r²SCAN+rVV10 predicts that Pt-site Co (CoPt) in Sr2PtH4 (#139) (site fraction 1/5) has a total magnetic moment per cell of 1 μ_B.